Calculated properties

hybrid DFT (HSE06) predicts that orthorhombic ordered CdS<sub>0.5</sub>Te<sub>0.5</sub> [Pmn2<sub>1</sub>] (at 1.5 gigapascals) has a calculated energy band gap of 1.3 eV.